r²SCAN gives Y₂MgGa₉ (P4/mmm, no. 123) a bulk modulus B0 of 68 GPa.
r²SCAN+rVV10 gives Y8Si3PTe4 (R-3m) a bulk modulus B0 of 70 GPa.
r²SCAN predicts that Sr₂ZnInO₅ (Cmc2₁, no. 36) has a bulk modulus B0 of 117 GPa.
r²SCAN+rVV10 gives ordered Y₃PTe₁.₅S₀.₅ (C2/m, no. 12) a bulk modulus B0 of 79 GPa.
r²SCAN predicts that HfNb2Al4 (I4/mmm) has a bulk modulus B0 of 139 GPa.
r²SCAN gives AgInGa (F-43m, no. 216) a bulk modulus B0 of 62 GPa.
r²SCAN gives magnesium germanium arsenide (I-42d, no. 122) a bulk modulus B0 of 60 GPa.
r²SCAN gives Ti₄CuAuN₂ (P-6m2, no. 187) a bulk modulus B0 of 178 GPa.
r²SCAN gives Sc₆Se₂S₃ (C2/m, no. 12) a bulk modulus B0 of 86 GPa.
r²SCAN+rVV10 gives RbAuTe₂ (P4/mbm, no. 127) a bulk modulus B0 of 22 GPa.
r²SCAN predicts that YSc2RhIn3Ge2 (Amm2) has a bulk modulus B0 of 95 GPa.
r²SCAN+U predicts that Ba₂CeTaO₆ (C2/m, no. 12) has a bulk modulus B0 of 134 GPa.
r²SCAN predicts that HfTi2NiIr2Al3 (Amm2) has a bulk modulus B0 of 180 GPa.
r²SCAN gives YPd₂O₄ (I4₁/a, no. 88) a bulk modulus B0 of 175 GPa.
r²SCAN predicts that VFe2Rh (P4/mmm) has a bulk modulus B0 of 180 GPa.
r²SCAN gives yttrium selenite (P-1, no. 2) a bulk modulus B0 of 47 GPa.
r²SCAN predicts that Ca3Al2Ge4 (C2/m) has a bulk modulus B0 of 53 GPa.
r²SCAN gives NbGa (Cmcm, no. 63) a bulk modulus B0 of 168 GPa.
r²SCAN predicts that VFe₄Rh (Cmmm, no. 65) has a bulk modulus B0 of 173 GPa.
r²SCAN predicts that Ti₈PdCu₃ (P4/mmm, no. 123) has a bulk modulus B0 of 139 GPa.
r²SCAN gives Co₈Ir (I4/mmm, no. 139) a bulk modulus B0 of 213 GPa.
r²SCAN predicts that HfPd₆Ga (P4/mmm, no. 123) has a bulk modulus B0 of 183 GPa.
r²SCAN gives Lu₂CdS₄ thiospinel a bulk modulus B0 of 72 GPa.
r²SCAN gives CaCu2GeSe4 (I-42m) a bulk modulus B0 of 54 GPa.
r²SCAN gives Ba₃Ag₂Au (Cmmm, no. 65) a bulk modulus B0 of 29 GPa.
r²SCAN gives Gd3CuSnS7 (P63) a bulk modulus B0 of 62 GPa.
r²SCAN+rVV10 gives BaAu₂SiSeS₃ (P1, no. 1) a bulk modulus B0 of 37 GPa.
r²SCAN gives Sc3Ru2Pd (P4/mmm) a bulk modulus B0 of 140 GPa.
r²SCAN+U predicts that K2NiF4-type K₂FeF₄ has a bulk modulus B0 of 49 GPa.
r²SCAN gives Sc₄Rh₅Zn (P4/mmm, no. 123) a bulk modulus B0 of 157 GPa.
r²SCAN predicts that Zr₆ZnSb₂ (P-62m, no. 189) has a bulk modulus B0 of 116 GPa.
r²SCAN gives La₆PdAl₂ (P-62m, no. 189) a bulk modulus B0 of 34 GPa.